DFT results

zirconium aluminum carbide Zr₄AlC₂ (Cmcm), (010)-oriented surface, Zr-terminated, with Al beneath | r2SCAN meta-GGA | work function 3.52 eV
CsCl-type RhAl (111), Al-terminated, with Rh beneath | r2SCAN meta-GGA | work function 4.64 eV
YFe2B2 (I4/mmm), (001) surface, ending in Y over B | r2SCAN meta-GGA | work function 3.28 eV
La3MgO (Pm-3m), (110) surface, ending in 2 La over LaMgO | r2SCAN+rVV10 | work function 2.70 eV
MgMnRh4Ga2 (P4/mmm), (101) surface, ending in 2 Rh over 2 Ga | r2SCAN meta-GGA | work function 4.57 eV
Cu-Sn compound Cu₃Sn (Cmcm), (130)-oriented surface, Cu-terminated, with a half layer of Sn and 2 Cu beneath | r2SCAN meta-GGA | work function 4.50 eV
BaAl2 (Fd-3m), (111) surface, ending in half a plane of Al over Ba | r2SCAN meta-GGA | work function 1.57 eV
Sc-Mg-Rh compound ScMg₂Rh (I4/mmm), (103)-oriented surface, Mg-terminated, with Mg and Mg beneath | r2SCAN meta-GGA | work function 3.40 eV
Sc₅Ge₂Te₂ (100) (Cmce), Te-terminated, with 2 Sc beneath | r2SCAN meta-GGA | work function 3.75 eV
yttrium manganese ruthenium germanide YMnRuGe₂ (I4̄m2), (103)-oriented surface, terminated by a half layer of Mn, with Ge beneath | r2SCAN meta-GGA | work function 3.94 eV
ZrNb3Sn2C2 (P3m1), (0001) surface, ending in Sn over Nb, C, Nb, Sn and Nb | r2SCAN meta-GGA | work function 5.01 eV
MnCo6Al5 (Cmmm), (010) surface, ending in Co2Al2 over MnCo2Al | r2SCAN meta-GGA | work function 4.88 eV
In₂SbAs (001) (P4̄m2), In-terminated, with As beneath | r2SCAN+rVV10 | work function 3.66 eV
Sc-Zn compound Sc₃Zn₅ (I4/mmm), (001)-oriented surface, terminated by 2 Zn, with Sc beneath | r2SCAN meta-GGA | work function 3.95 eV
Th-Ir-Al compound ThIrAl (P6̄2m), (101̄0)-oriented surface, Th-terminated, with Ir beneath | r2SCAN meta-GGA | work function 2.87 eV
51R-SiC (011̄2), terminated by a half layer of Si₂C₂, with Si₂C₂ and Si₃C₃ beneath | r2SCAN meta-GGA | work function 4.92 eV; vs expt.: SiC (hexagonal (listed as wurtzite), P63mc): work function = 4.4 eV
Sr3Al2Ge2 (Immm), (011) surface, ending in Sr over Sr and Ge | r2SCAN meta-GGA | work function 2.87 eV
Cu-Ag compound Cu₇Ag (P4/mmm), (101)-oriented surface, terminated by a half layer of Cu, with Cu, Cu, Cu and Ag beneath | r2SCAN meta-GGA | work function 4.44 eV
titanium molybdenum carbide TiMoC₂ (R3̄m), (101̄1)-oriented surface, terminated by a half layer of C, with Mo beneath | r2SCAN meta-GGA | work function 4.97 eV
calcium tungsten boride CaWB₃ (P2₁/m), (001)-oriented surface, B-terminated, with B beneath | r2SCAN meta-GGA | work function 4.43 eV
Lu-Co-Al compound Lu₂CoAl₃ (P6₃/mmc), (101̄1)-oriented surface, Lu-terminated, with Lu and Al beneath | r2SCAN meta-GGA | work function 3.13 eV
Zr9Mo4B (P63/mmc), (0001) surface, ending in 3 Zr over Zr3Mo3B | r2SCAN meta-GGA | work function 3.20 eV
Nb₂GaC MAX phase (0001) (P6₃/mmc), Nb-terminated, with C beneath | r2SCAN meta-GGA | work function 4.67 eV
Y-Pd-In compound YPdIn (P6̄2m), (112̄0)-oriented surface, terminated by 2 Y, with In beneath | r2SCAN meta-GGA | work function 3.47 eV